Simulation summary

1. orthorhombic Mo₂C: PBEsol+DMFT maximum long-time d-shell magnetic moment in the paramagnetic phase 0.065 Bohr magnetons, largest instantaneous d-shell magnetic moment 1.747 Bohr magnetons, mass enhancement factor 1.109